At the r²SCAN+rVV10 level, a-Se₀.₅₂S₀.₃₁Ga₀.₁₇ (remark: a learned potential made the glass) shows a material density of 3.762 g/cc, an elastic modulus of 17.6 GPa, a CN_avg of 2.46, an average nearest-neighbor bond length of 2.316 angstrom and a formation energy per atom (E_form) of -0.192 eV per atom.

According to r²SCAN+rVV10, a-Se₀.₄₂As₀.₂₉Ge₀.₂₉ (remark: a learned potential made the glass) has a material density of 4.585 g/cc, an elastic modulus of 25.2 GPa, a CN_avg of 2.86, an average nearest-neighbor bond length of 2.438 angstrom and a formation energy per atom (E_form) of -0.0726 eV per atom.